Computed values

| Formula | Case | Functional | Effective coordination number of Al | Mean bond length of Al [Å] | Effective coordination number of Hf | Mean bond length of Hf [Å] | Effective coordination number of Be | Mean bond length of Be [Å] |
|---|---|---|---|---|---|---|---|---|
| cubic rocksalt (B1) AlN with beryllium and hafnium substituting 16.7% and 16.7% of the cations, respectively | cell and ions relaxed to zero stress, single Al32Be8Hf8N48 SQS cell | r2SCAN+rVV10 | 5.8 | 2.035 | 5.8 | 2.140 | 3.1 | 1.758 |